r2SCAN gives the Li interstitial complexed with a N-for-O substitution in beta-Ga2O3 (q = 0, 4-fold coordinated O site, host O–Ga bond lengths 1.87–2.07 Å) a Q_Ga (Bader, single atom at r = 1.1 Å from the defect centre) of 1.89 e, a Q_O (Bader, single atom at r = 1.4 Å from the defect centre) of -1.34 e, a Q_O (Bader, single atom at r = 1.7 Å from the defect centre) of -1.34 e, a Q_Ga (Bader, single atom at r = 2.3 Å from the defect centre) of 1.95 e, a Q_Ga (Bader, single atom at r = 2.5 Å from the defect centre) of 1.93 e and a Q_O (Bader, single atom at r = 2.5 Å from the defect centre) of -1.33 e.